DFT results

Compound; System; Functional; Remark; Ea from the adsorbed state [eV]; ETS − E(separated reactants) [eV]
H-capped silicon (100)-(2×1) surface, one H on each atom of the dimers; "reaction HfCp(OMe)3 → Hf(C5H5)(OMe)2* + OMe* (opening one of the surface's Si-Si bonds; HfCp(OMe)3 = (cyclopentadienyl)trimethoxohafnium), supercell area of 1.18 nm²"; optB88-vdW//r2SCAN+rVV10; "r2SCAN+rVV10 missed its lab check on barriers; a lower path may exist"; 2.09; 1.38
OH-terminated amorphous SiO2 (4.1 OH nm⁻²); "reaction Hhfac → hfac* + H* (by O-H scission, opening one of the surface's Si-O bonds; Hhfac = hexafluoroacetylacetone (enol)), supercell area of 1.45 nm²"; rev-vdW-DF2//r2SCAN+rVV10; "r2SCAN+rVV10 missed its lab check on barriers; one patch of a glass that a learned potential made; the slab has a lower form"; 1.20; 0.40